First-principles data

Compound; Case; Functional; Computed energy gap [eV]
As; sheet; HSE; 1.37